{"compound": "zirconium nitride", "space_group": "No. 225", "system": "Cr substitutional on Zr", "method": "DFT-r2SCAN", "Bader charge of Cr [e]": 1.50, "magnetic moment of Cr [μB]": 2.53, "shortest Cr-N distance [Å]": 2.20}
{"compound": "amorphous WO3", "system": "reaction W-O + HBr → W-Br + H-O of one molecule with one W-O bond, at one 1.91 Å bond picked as typical, with the attacked W bonded to 5 O, and the leaving O to 2 W at an angle of 108° to the bond", "method": "rev-vdW-DF2 on r2SCAN+rVV10 geometries", "remark": "the same calculation in r2SCAN+rVV10 missed its lab check on reaction energies; a learned potential made the glass; its cells are open ones, with large voids; the search is unsure in glasses with a metal; the attacked bond doesn't fully break", "reaction energy (from the free gas and the empty glass, negative if favourable) [eV]": -0.33}